Within PBE+D3(BJ), an As_Te center (next to 3 W) in monoclinic WNbSe3Te in Pm (1 in 4) is found to have a substitution energy of 0.7 eV.
The (010) surface of Pd3P in Pnma (7.4 Å film) was studied in PW91 (remark: doubtful: it includes the strain energy of another functional's geometry), where its surface energy equals 1.1 J/m².
A H_i^0 center in orthorhombic boron nitride (BN) in Fmm2 (under +0.75% of biaxial strain in the (010) plane, 24-atom cell, B-rich) was studied in rev-vdW-DF2, where its formation energy equals 3.1 eV.
Within GW (G0W0@PBE), Ge4Te3Se in R3m (remark: doubtful: the gap is so narrow that the bands may be crossed or inverted) is found to have a calculated band gap of 0.1 eV.
tetragonal ordered Mg0.5Zn0.5Se in P-4m2 was studied in PBEsol, where its volume equals 24 Å³ per atom.
A free-standing 2D crystal of ordered ZrSTe0.75Se0.25 was studied in r²SCAN, where its mean distance to the nearest neighbour equals 2.661 Å, its height between the outermost atoms equals 3.810 Å, its lattice constant a equals 7.597 Å, its lattice constant b equals 13.21 Å, its mean distance from Se to its 3 nearest neighbours equals 2.680 Å and its mean distance from Te to its 3 nearest neighbours equals 2.914 Å.
monoclinic TaMnSi4 (tantalum manganese silicide) in C2/m was studied in PBE, where its formation energy equals -0.3 eV per atom.
Within PBEsol, a free-standing 2D crystal of BiScSb2Te6 is found to have a mean in-plane Young's modulus of the sheet of 52.99 N/m and an energy of mixing from BiSbTe3 and ScSbTe3 as such sheets of -0.077 meV/atom.
Within r²SCAN, a Vac_Zr^0 center (next to 5 C and 1 N) in tetragonal Zr2CN in P4/mmm (48-atom cell, from the pure elements) (remark: doubtful: it includes the strain energy of another functional's geometry) is found to have a formation energy of 7.2 eV.
PtNiCu2Al4 in Pmm2 was studied in r2SCAN+rVV10, where its density of states within about 0.4 eV of the Fermi level equals 0.239 states/eV per atom.
Within PBEsol, TiPtSiGe in Pmn21 is found to have a calculated band gap of 0.0 eV.
A Vac_Al^0 center (site 5 of 8) in rhombohedral ordered AlP0.875As0.125 in R3m (48-atom cell) was studied in PBE, where its mean outward shift of the defect site's first shell of neighbours equals -0.006 Å and its largest shift of a host atom equals 0.040 Å.
Within LAK, a Vac_Mn^0 center in beta-manganese dioxide (24-atom cell, O-rich) (remark: doubtful: it includes the strain energy of another functional's geometry) is found to have a formation energy of 5.2 eV.
Within PBEsol, a Vac_Si^0 center (site 3 of 4) in monoclinic ordered Hf0.25Ti0.75Si in Pm (32-atom cell) is found to have a mean outward shift of the defect site's first shell of neighbours of -0.015 Å and a largest shift of a host atom of 0.124 Å.
Within RPBE, a Ba_K center in cubic potassium chloride (KCl) in Pm-3m (1 in 16) is found to have a calculated widest gap near the Fermi level of 5.546 eV and a calculated gap between filled and empty levels of 0.000 eV. Measurements on undoped KCl (phase not stated) find a band gap of 8.7 eV (crystal band edge).
Within r2SCAN+SOC, the (11-20) face of rhombohedral Li4MgHg2Ge (lithium magnesium mercury germanide) in R3m (4.6 Å film) is found to have a work function of 3.5 eV.
monoclinic Ge3CSi4O16 in C2 was studied in PBEsol, where its calculated band gap equals 4.2 eV.
Within SevenNet-0 (machine-learned potential), the (11-20) face of WC-type niobium mononitride in P-6m2 (10.3 Å film) is found to have a surface energy of 2.1 J/m².
A free-standing 2D crystal of hexagonal ordered InTe0.5Se0.5 in P6_3mc (3 layers) was studied in LDA (remark: doubtful), where its ionization energy equals 5.1 eV.
Within PBEsol+D3, a Vac_Se^0 center (site 2 of 3) in monoclinic ordered BiSbS1.5Se1.5 in Cm (30-atom cell) is found to have a calculated widest gap near the Fermi level of 0.405 eV and a calculated gap between filled and empty levels of 0.405 eV.
LaScBiAlO6 in R3 was studied in r²SCAN (remark: doubtful: it includes the strain energy of another functional's geometry), where its energy of mixing from Sc2BiAlO6 and La2BiAlO6 in the R3 structure equals 50.17 meV/atom.
The (001) face of powellite (calcium molybdate) (8.5 Å film) was studied in PBEsol, where its surface energy equals 0.5 J/m².
Within HSE06@PBE, a sheet of PbI2 in P63mc (3 layers) is found to have an ionization energy of 6.6 eV.
Within PET-OMat-S (machine-learned potential), the (11-20) face of rhombohedral Al2Ga3NP4 in R3m (7.5 Å film) is found to have a surface energy of 0.6 J/m².
Within PBEsol, Al3GaSb4 in P-43m is found to have a volume of 29 Å³ per atom.
Li4PH in I41/a was studied in vdW-DF2, where its elastic constant C33 equals 73.80 GPa, its elastic constant C44 equals 24.95 GPa, its highest zone-centre vibration of the computed cell equals 910.1 cm⁻¹, its Poisson's ratio (Hill average) equals 0.230, its longitudinal speed of sound in a polycrystal equals 6.961 km/s and its transverse speed of sound in a polycrystal equals 4.122 km/s.
Within vdW-DF2, the (100) face of orthorhombic Ni3Sb (6.4 Å film) is found to have a work function of 4.5 eV.
Within PBE, a Vac_Sc^0 center in rhombohedral AlScCTe in R3m (28-atom cell) is found to have a net spin moment of the cell of 3 μB and a largest spin moment on one atom of 0.279 μB.
Within LDA, the (110) surface of zinc-blende AlP in F-43m (11.7 Å film) is found to have an ionization energy of 6.1 eV.
The (100) face of orthorhombic Si2CGe in Pmn2_1 (10.0 Å film) was studied in optB88-vdW, where its electron affinity equals 4.7 eV.
Within PBE, orthorhombic ordered Ta0.5Nb0.5N in Pmma is found to have a lattice constant a of 5.597 Å, a lattice constant b of 2.978 Å and a lattice constant c of 5.152 Å.
Within PET-OMat-S (machine-learned potential), VCrTe3 in R-3 is found to have a volume of 25 Å³ per atom.